Crystal; Symmetry; Theory; max. polar LO freq. [cm-1]
MgRhAsO6; P-31c; PBEsol+U; 669
AgCs2F4; Cmce; r²SCAN and HSE06; 440
C3H3CsN2O3S; P21/c; r²SCAN and r²SCAN+rVV10; 3331
B12BaH12; P31c; r2SCAN meta-GGA; 2594
F6Ni2Sr; P-31m; r²SCAN+U and HSE06; 502
GeKNdS4; P21; r²SCAN and r²SCAN+rVV10; 444
Cs2O6S2; P63mc; r2SCAN meta-GGA; 1270
B2BaO6Zn2; P-1; r2SCAN meta-GGA; 1413
VO2; C2/c; r²SCAN+U and HSE06; 875
Y3BO6; Cmc21; r2SCAN meta-GGA; 929
As4K7Ta; Pmn21; r²SCAN and r²SCAN+rVV10; 253
F5RbS; Pnma; r2SCAN meta-GGA; 785
KLiO4S; P63; r2SCAN meta-GGA; 1202
Pr2O2(CN2); P-3m1; r2SCAN meta-GGA; 2199
ScAl3C3; P63/mmc; r2SCAN meta-GGA; 856
Ca(NH3)2(BH4)2; Pbcn; r²SCAN and r²SCAN+rVV10; 3542